Calculated properties

Compound & Symmetry & Functional & Result \\
\hline
C$_{10}$H$_{10}$BrF$_{6}$N$_{2}$P & P2$_{1}$/c, No. 14 & r²SCAN+rVV10 shifted to the HSE06 gap & refractive index n for 589 nm light polarised at 28° to the c axis 1.53; refractive index along the b axis at 589 nm 1.71; refractive index for 589 nm light polarised at an angle of 26° to the a-axis 1.90 \\
Ag$_{3}$Sc$_{3}$ZrSe$_{8}$ & R$\bar{3}$m, No. 166 & r²SCAN shifted to the HSE06 gap & ordinary-ray index of refraction at a wavelength of 589 nm 3.61; n$_{c}$(589 nm) 3.20 \\
Ag2PS3 & P21/c & r²SCAN shifted to the HSE06 gap & n$_{c}$(589 nm) 2.58; refractive index along the b axis at 589 nm 2.62; refractive index along a* (λ = 589 nm) 2.67 \\
RbScVBr$_{6}$ & P$\bar{3}$1c, No. 163 & r²SCAN+U+rVV10 shifted to the HSE06 gap & ordinary-ray index of refraction at a wavelength of 589 nm 1.86; n$_{c}$(589 nm) 1.81 \\
Cs$_{2}$WCl$_{4}$F$_{2}$ & C2/m, No. 12 & r²SCAN+U+rVV10 shifted to the HSE06 gap & refractive index for 589 nm light polarised at an angle of 50° to the a-axis 1.74; refractive index n for 589 nm light polarised at 40° to the c axis 1.87; n(589 nm) at 10° from the b axis 1.89 \\
Bi$_{3}$SbS$_{6}$ & P2$_{1}$/m, No. 11 & r²SCAN+rVV10 shifted to the HSE06 gap & refractive index n for 589 nm light polarised at 11° to the c axis 3.78; refractive index for 589 nm light polarised at an angle of 28° to the a-axis 4.19; refractive index along the b axis at 589 nm 4.70 \\
Cs$_{3}$SnPSe$_{7}$ & P$\bar{1}$, No. 2 & r²SCAN+rVV10 shifted to the HSE06 gap & refractive index for 589 nm light polarised at an angle of 4° to the a-axis 2.32; refractive index n for 589 nm light polarised at 43° to the c axis 2.38; refractive index n for 589 nm light polarised at 47° to the c axis 2.61 \\
Cd$_{2}$AuPuO$_{6}$ & C2/m, No. 12 & r²SCAN shifted to the HSE06 gap & refractive index n for 589 nm light polarised at 44° to the c axis 2.00; refractive index along the b axis at 589 nm 2.13; refractive index for 589 nm light polarised at an angle of 19° to the a-axis 2.34 \\
Rb$_{2}$GaPu$_{3}$O$_{12}$ & C2/m, No. 12 & r²SCAN shifted to the HSE06 gap & refractive index n for 589 nm light polarised at 17° to the c axis 2.22; refractive index for 589 nm light polarised at an angle of 48° to the a-axis 2.29; refractive index along the b axis at 589 nm 2.60 \\
Os$_{2}$OBr$_{8}$ & C2/m, No. 12 & r²SCAN+rVV10 shifted to the HSE06 gap & refractive index along the b axis at 589 nm 2.80; RI at 589 nm (close to the ab-plane normal) 2.60; refractive index for 589 nm light polarised at an angle of 9° to the a-axis 2.77 \\
C$_{16}$H$_{40}$Br$_{6}$Mg$_{4}$O$_{5}$ & I$\bar{4}$, No. 82 & r²SCAN+rVV10 shifted to the HSE06 gap & ordinary-ray index of refraction at a wavelength of 589 nm 1.60; n$_{c}$(589 nm) 1.61 \\
NaTlSr$_{2}$Br$_{6}$ & R3, No. 146 & r²SCAN+rVV10 shifted to the HSE06 gap & ordinary-ray index of refraction at a wavelength of 589 nm 1.83; n$_{c}$(589 nm) 1.81 \\
niobium oxytrifluoride & P$\bar{1}$, No. 2 & r²SCAN+rVV10 shifted to the HSE06 gap & refractive index for 589 nm light polarised at an angle of 22° to the a-axis 1.63; refractive index n for 589 nm light polarised at 33° to the c axis 1.70; n(589 nm) at 47° from the b axis 1.73 \\
La$_{2}$O$_{2}$ICl & P4mm, No. 99 & r²SCAN shifted to the HSE06 gap & ordinary-ray index of refraction at a wavelength of 589 nm 2.09; n$_{c}$(589 nm) 2.04 \\
Fr$_{3}$IBr$_{2}$ & P$\bar{3}$m1, No. 164 & r²SCAN+rVV10 shifted to the HSE06 gap & ordinary-ray index of refraction at a wavelength of 589 nm 1.71; n$_{c}$(589 nm) 1.72 \\
Ba$_{3}$SnO$_{4}$ & Pmn2$_{1}$, No. 31 & r²SCAN shifted to the HSE06 gap & refractive index for 589 nm light polarised parallel to the a-axis 2.30; refractive index along the b axis at 589 nm 2.17; n$_{c}$(589 nm) 2.16 \\
C18H22CuN4O8S2 & P-1 & r²SCAN+rVV10 shifted to the HSE06 gap & refractive index n for 589 nm light polarised at 46° to the c axis 1.61; n(589 nm) at 29° from the b axis 1.90; refractive index for 589 nm light polarised at an angle of 37° to the a-axis 1.92 \\
Ba2LaUO6 & R-3 & r²SCAN+U shifted to the HSE06 gap & ordinary-ray index of refraction at a wavelength of 589 nm 2.03; n$_{c}$(589 nm) 2.00 \\
C$_{13}$H$_{7}$ClN$_{2}$O$_{2}$ & P$\bar{1}$, No. 2 & r²SCAN+rVV10 shifted to the HSE06 gap & refractive index for 589 nm light polarised at an angle of 11° to the a-axis 1.59; n(589 nm) at 47° from the b axis 1.99; refractive index n for 589 nm light polarised at 34° to the c axis 2.19 \\
CsBaNpO4 & I4mm & r²SCAN shifted to the HSE06 gap & ordinary-ray index of refraction at a wavelength of 589 nm 1.93; n$_{c}$(589 nm) 2.01 \\
Tl$_{3}$Bi$_{2}$ScTe$_{6}$ & C2/m, No. 12 & r²SCAN+rVV10 shifted to the HSE06 gap & refractive index n for 589 nm light polarised at 31° to the c axis 6.10; refractive index along the b axis at 589 nm 6.93; refractive index for 589 nm light polarised at an angle of 13° to the a-axis 6.98 \\
Li$_{4}$PbSnO$_{6}$ & C2, No. 5 & r²SCAN shifted to the HSE06 gap & RI at 589 nm (close to the ab-plane normal) 1.95; refractive index along the b axis at 589 nm 2.00; refractive index for 589 nm light polarised at an angle of 7° to the a-axis 2.00 \\
KIn$_{2}$PuBr$_{6}$ & R3, No. 146 & r²SCAN+rVV10 shifted to the HSE06 gap & ordinary-ray index of refraction at a wavelength of 589 nm 1.93; n$_{c}$(589 nm) 1.90 \\
triclinic C13H11CoNO6 & #2 & r²SCAN+rVV10 shifted to the HSE06 gap & refractive index for 589 nm light polarised at an angle of 32° to the a-axis 1.54; n(589 nm) at 14° from the b axis 1.86; refractive index n for 589 nm light polarised at 36° to the c axis 1.98 \\
Sb2O(SO4)2 & P41212 & r²SCAN shifted to the HSE06 gap & ordinary-ray index of refraction at a wavelength of 589 nm 1.85; n$_{c}$(589 nm) 1.78 \\
Ba$_{2}$B$_{5}$O$_{9}$(OH) & P2$_{1}$/c, No. 14 & r²SCAN shifted to the HSE06 gap & refractive index along the b axis at 589 nm 1.62; n(589 nm) nearly ⊥ bc 1.66; refractive index n for 589 nm light polarised at 7° to the c axis 1.67 \\
CsPb(BF$_{4}$)Br$_{2}$ & P$\bar{4}$m2, No. 115 & r²SCAN+rVV10 shifted to the HSE06 gap & ordinary-ray index of refraction at a wavelength of 589 nm 1.95; n$_{c}$(589 nm) 1.67 \\
CHO & P$\bar{1}$, No. 2 & r²SCAN+rVV10 shifted to the HSE06 gap & n(589 nm) at 46° from the b axis 1.55; refractive index for 589 nm light polarised at an angle of 28° to the a-axis 1.80; refractive index n for 589 nm light polarised at 10° to the c axis 1.91 \\
LaHfF$_{7}$ & P2$_{1}$, No. 4 & r²SCAN shifted to the HSE06 gap & refractive index for 589 nm light polarised at an angle of 14° to the a-axis 1.46; refractive index along the b axis at 589 nm 1.46; refractive index n for 589 nm light polarised at 27° to the c axis 1.47 \\
Sr$_{2}$CmRuO$_{6}$ & P2$_{1}$/c, No. 14 & r²SCAN shifted to the HSE06 gap & refractive index n for 589 nm light polarised at 13° to the c axis 2.65; refractive index along the b axis at 589 nm 2.69; refractive index for 589 nm light polarised at an angle of 21° to the a-axis 2.80 \\
Ca$_{2}$VO$_{4}$Br & Pbcm, No. 57 & r²SCAN shifted to the HSE06 gap & refractive index for 589 nm light polarised parallel to the a-axis 2.02; refractive index along the b axis at 589 nm 1.97; n$_{c}$(589 nm) 1.98 \\
monoclinic CsVHP3O10 & #15 & r²SCAN+U shifted to the HSE06 gap & refractive index for 589 nm light polarised at an angle of 10° to the a-axis 1.59; refractive index n for 589 nm light polarised at 10° to the c axis 1.63; refractive index along the b axis at 589 nm 1.63 \\